Calculated properties

Q: What does HSE06 give for a defect pair of carbon at the nitrogen position and calcium at the aluminum position (CN–CaAl) in AlN (charge -1, spin 1/2, about C3v symmetry, nucleus: Ca with 3 N at 2.19 to 2.20 Å and 1 C at 2.25 Å, part of the defect, 2.25 Å from the atom with the most spin) (remark: the isotropic part lacks core polarization)?
A: The smallest-magnitude principal value of the ⁴³Ca hyperfine tensor is -53.8 MHz, the Ca-43 hyperfine principal value with the intermediate modulus is -53.8 MHz and the Ca-43 hyperfine principal value with the largest modulus is -78.3 MHz.

Q: What does HSE06 give for a defect pair of calcium at the hafnium position and zirconium at the hafnium position (CaHf–ZrHf) in monoclinic HfO<sub>2</sub> (charge -1, spin 1/2, about C1 symmetry, nucleus: Ca with 7 O at 2.20 to 2.39 Å, part of the defect, 2.36 Å from the atom with the most spin) (remark: this charge is never the stable one; the isotropic part lacks core polarization)?
A: The smallest-magnitude principal value of the ⁴³Ca hyperfine tensor is -6.88 MHz, the Ca-43 hyperfine principal value with the intermediate modulus is -6.89 MHz and the Ca-43 hyperfine principal value with the largest modulus is -14.2 MHz.